Simulation summary

diamond-cubic Ge (space group Fd-3m), vacancy of Ge next to interstitial H, at the measured lattice, charge -2, spin 1/2, about Cs symmetry, nucleus: Ge with 4 Ge at 2.45 to 2.46 Å, 4.27 Å from the atom with the most spin, mean of 2 alike
functional: HSE06
remark: probably depends on the cell's size; sensitive to the k-mesh; the isotropic part lacks core polarization
principal ⁷³Ge hyperfine value (smallest in size): -2.86 MHz
principal ⁷³Ge hyperfine value (middle in size): -2.96 MHz
principal ⁷³Ge hyperfine value (largest in size): -6.55 MHz